Calculated properties

| Formula | Space group | Theory | Remark | Highest optical phonon frequency at Γ [cm-1] |
|---|---|---|---|---|
| CaPdRhGe2 | I-4m2 | PBEsol | without LO-TO splitting | 250 |